Calculated properties

## ScAg2Zn (P4mm), (110) surface, 7.0 Å film
GGA-PBEsol results
density of states within about 0.2 eV of the Fermi energy: 0.678 states/eV per atom

## Ag₂H₂F₅ (Immm, No. 71), (010) face, 7.2 Å thin film
r2SCAN+SOC results
density of states within about 0.2 eV of the Fermi energy: 0.567 states/eV per atom

## V₂MoSi (Ama2, No. 40)
HSE06 results
density of states within about 0.2 eV of the Fermi energy: 0.334 states/eV per atom

## HfPtPd₂ (I4/mmm, No. 139), (100) face, 5.9 Å thin film
GGA-PBEsol results
density of states within about 0.2 eV of the Fermi energy: 0.517 states/eV per atom

## Pd₄Cu₃Ga₂, (10-10) surface slab, thickness ≈ 7 Å, indices referred to the ordered cell, Mn substituted for the outermost Cu
r²SCAN results
density of states within about 0.2 eV of the Fermi energy: 0.382 states/eV per atom
largest on-site spin moment: 4.265 μB

## TaIr8 (I4/mmm), (110) surface, 11.6 Å film
MS-PBEl results
density of states within about 0.2 eV of the Fermi energy: 1.140 states/eV per atom

## ordered LaSe₀.₈S₀.₂ (I4/mmm, No. 139), (100) face, 8.5 Å thin film
HSE06 results
remark: doubtful
density of states within about 0.2 eV of the Fermi energy: 0.517 states/eV per atom

## Ti2C (P-3m1), (10-10) surface, 10.5 Å film
r2SCAN+rVV10 results
density of states within about 0.2 eV of the Fermi energy: 1.010 states/eV per atom

## FePd₂Cu (P4/mmm, No. 123), (110) face, 7.7 Å thin film
optPBE-vdW results
density of states within about 0.2 eV of the Fermi energy: 0.768 states/eV per atom
largest on-site spin moment: 3.115 μB

## CaZnSn, (001) surface slab, film thickness ~8 Å, plane indexed on the ordered lattice
r²SCAN results
density of states within about 0.2 eV of the Fermi energy: 0.231 states/eV per atom

## TiRuAgAl (I-4m2, No. 119), (100) face, 5.6 Å thin film
AM05 results
density of states within about 0.2 eV of the Fermi energy: 0.800 states/eV per atom

## SrPd₂GaSn (P4/nmm, No. 129), (100) face, 9.2 Å thin film
GGA-PBEsol results
density of states within about 0.2 eV of the Fermi energy: 0.591 states/eV per atom

## orthorhombic NiSi (Pnma, No. 62), (001) face, 5.5 Å thin film
r²SCAN results
density of states within about 0.2 eV of the Fermi energy: 0.562 states/eV per atom

## Ru₆Pt (R-3m, No. 166), (11-20) face, 6.7 Å thin film
r2SCAN+SOC results
density of states within about 0.2 eV of the Fermi energy: 1.213 states/eV per atom

## Hf₂TaS₅Te (Cm, No. 8)
r2SCAN+D3(BJ)+SOC results
density of states within about 0.2 eV of the Fermi energy: 0.325 states/eV per atom

## Mg₂ZnSi (Amm2, No. 38), (010) face, 11.7 Å thin film
BLYP results
density of states within about 0.2 eV of the Fermi energy: 0.356 states/eV per atom